Compound  Case  Theory  Remark  Mean cation Bader charge in cation plane 7 [e]  Mean cation Bader charge in cation plane 8 [e]
shorted metal-ferroelectric-metal structure of Pca2_1 HfO2(001) with Mo(110) as top and bottom electrodes  8 cation planes thick, bcc Mo strained to fit the film, abrupt single-domain model, polarization counted from cubic fluorite, with 1/2 O removed for each outermost cation at its top interface, polarized away from the top interface, planes counted from the interface that the polarization points away from  r2SCAN+rVV10  not checked against measurements  2.65  2.29